monoclinic Pt2 S1 Se3 (Cm, monoclinic) by r²SCAN+D3(BJ) => minimum distance from Pt to its nearest neighbors 2.405 Å, maximum first-shell Pt–neighbour separation r_max 2.524 Å